| Compound | Symmetry | Case | Functional | Computed band gap [eV] |
|---|---|---|---|---|
| Ba4PBr5 | #71 | - | vdW-DF-cx | 1.61 |
| Pt2SSe2Te | #4 | two-dimensional crystal, 1L nanosheet | HSE06 | 2.44 |
| Au2ZnGa2 | #164 | - | PBEsol | 0.00 |
| W2Mo2NbCrC6 | #8 | - | LDA | 0.00 |